Computed values

compound & space group & functional & calculated band gap [eV] \\
\hline
monoclinic Ni$_2$CrIn$_3$O$_6$ & No. 12 & r2SCAN & 0.00 \\
tetragonal ordered AlAs$_{0.2}$Sb$_{0.8}$ & No. 119 & r2SCAN0 & 2.37 \\